Computed values

Sn3Cd2O8 (space group P4_332, no. 212) by r2SCAN → largest principal effective mass of holes 7.01 m0, VB1–VB2 splitting at the VBM 0.01 eV, minimum VB1–VB2 splitting over states near the VBM 0.00 eV, splitting between the spin-up and spin-down valence band maxima 0.00 eV
CdBaF4 (space group Cmc2_1, no. 36) by r2SCAN+rVV10 (remark: or more) → largest principal effective mass of holes 50 m0